Q: What does HSE06 give for Nb_Si in 4H-silicon carbide (space group P6₃mc, No. 186) (4H polytype, charge 0, spin 1/2, on the quasi-cubic site of Si, about C1 symmetry, nucleus: Si with 4 C at 1.85 to 1.89 Å, 3.11 Å from the atom with the most spin) (remark: not fully relaxed; the isotropic part lacks core polarization)?
A: The isotropic HFCC of ²⁹Si is -45.0 MHz and the ²⁹Si anisotropic hyperfine parameter b (with A∥ = a + 2b) is -2.03 MHz.

Task: estimate the r²SCAN on HSE06 geometries result for Cl_Si in silicon (Si) (charge 0, spin 1/2, about C1 symmetry, nucleus: Si with 3 Si at 2.30 to 2.31 Å, 4.35 Å from the atom with the most spin) (remark: may be spin-contaminated; rough, as it's sensitive to the k-mesh; the isotropic part lacks core polarization).
Answer: isotropic HFCC of ²⁹Si -200 MHz and ²⁹Si anisotropic hyperfine parameter b (with A∥ = a + 2b) -50.3 MHz